r²SCAN + a Boltzmann size-effect model predicts that LiC$_6$ (space group P6/mmm) (single-crystalline, (0001) top surface, I ∥ [11$\bar{2}$0], specularity parameter p = 0 at all surfaces) (remark: not checked against measurements; its bulk resistivity comes from a calculation that missed its lab check) has a thin-film resistivity at 295 K (5 nm thick) of 7.15 μΩ cm, a thin-film resistivity at 295 K (10 nm thick) of 4.80 μΩ cm and a thin-film resistivity at 295 K (20 nm thick) of 3.51 μΩ cm. r²SCAN + a Boltzmann size-effect model predicts that NiAs-type NiBi (space group P63/mmc) ((0001) top surface, current in that plane and perpendicular to [11-20], single crystal with fully diffuse surfaces) (remark: not checked against measurements; its bulk resistivity comes from a calculation that missed its lab check) has a thin-film resistivity at 295 K (5 nm thick) of 20.0 μΩ cm, a thin-film resistivity at 295 K (10 nm thick) of 14.8 μΩ cm and a thin-film resistivity at 295 K (20 nm thick) of 12.0 μΩ cm. r²SCAN + a Boltzmann size-effect model gives Ti$_3$SiC$_2$ (space group P6$_3$/mmc) ((0001)-oriented single crystal, current in the (0001) plane at 90° to [11$\bar{2}$0], completely diffuse boundary scattering at the surfaces) (remark: not checked against measurements; its bulk resistivity comes from a calculation that missed its lab check) a thin-film resistivity at 295 K (5 nm thick) of 26.3 μΩ cm, a thin-film resistivity at 295 K (10 nm thick) of 21.8 μΩ cm and a thin-film resistivity at 295 K (20 nm thick) of 19.5 μΩ cm. r²SCAN + a Boltzmann size-effect model gives MgAl$_2$ (space group I4$_1$/amd) ((110)-oriented single crystal, current in the (110) plane at 90° to [1$\bar{1}$0], completely diffuse boundary scattering at the surfaces) (remark: not checked against measurements; its bulk resistivity comes from a calculation that missed its lab check) a thin-film resistivity at 295 K (5 nm thick) of 15.4 μΩ cm, a thin-film resistivity at 295 K (10 nm thick) of 11.1 μΩ cm and a thin-film resistivity at 295 K (20 nm thick) of 8.67 μΩ cm. RPBE + a Boltzmann size-effect model predicts that rock-salt YS (space group Fm-3m) (averaged over orientations, single crystal with fully diffuse surfaces) (remark: not checked against measurements; its bulk resistivity comes from a calculation that missed its lab check) has a thin-film resistivity at 295 K (5 nm thick) of 39.9 μΩ cm, a thin-film resistivity at 295 K (10 nm thick) of 34.7 μΩ cm, a thin-film resistivity at 295 K (20 nm thick) of 32.3 μΩ cm and a thin-film resistivity at 295 K (50 nm thick) of 31.0 μΩ cm. r²SCAN + a Boltzmann size-effect model gives CuS$_2$ (space group Pnnm) (single-crystalline, (110) top surface, I ∥ [001], specularity parameter p = 0 at all surfaces) (remark: not checked against measurements; its bulk resistivity comes from a calculation that missed its lab check) a thin-film resistivity at 295 K (5 nm thick) of 38.4 μΩ cm, a thin-film resistivity at 295 K (10 nm thick) of 31.1 μΩ cm and a thin-film resistivity at 295 K (20 nm thick) of 27.4 μΩ cm. r²SCAN + a Boltzmann size-effect model predicts that ZrSi2 (space group Cmcm) ((001) top surface, current in that plane and perpendicular to [100], single crystal with fully diffuse surfaces) (remark: not checked against measurements; its bulk resistivity comes from a calculation that missed its lab check) has a thin-film resistivity at 295 K (5 nm thick) of 76.1 μΩ cm, a thin-film resistivity at 295 K (10 nm thick) of 56.5 μΩ cm and a thin-film resistivity at 295 K (20 nm thick) of 45.3 μΩ cm. r²SCAN+SOC + a Boltzmann size-effect model predicts that Ta2AlC MAX phase (space group P63/mmc) (averaged over orientations, single crystal with fully diffuse surfaces) (remark: not checked against measurements; its bulk resistivity comes from a calculation that missed its lab check) has a thin-film resistivity at 295 K (5 nm thick) of 65.9 μΩ cm, a thin-film resistivity at 295 K (10 nm thick) of 51.3 μΩ cm, a thin-film resistivity at 295 K (20 nm thick) of 43.6 μΩ cm and a thin-film resistivity at 295 K (50 nm thick) of 39.0 μΩ cm.